Task: estimate the r²SCAN result for AgMg2Zn3 [Fmmm].
Answer: Ag 4d PDOS per atom integrated over occupied states 9.9, barycentre of the filled part of the Ag 4d band referenced to the Fermi energy -5.50 eV, Zn 3d PDOS per atom integrated over occupied states 10 and barycentre of the filled part of the Zn 3d band referenced to the Fermi energy -7.73 eV